Computed values

Compound; Space group; Functional; Result
Rb2K2Sr3CaBi4; Fmm2; PBEsol; CBM effective mass 0.15 m_0
Nb8MoW; P-1; PET-OMat-S (machine-learned potential); formation enthalpy -0.02 eV per atom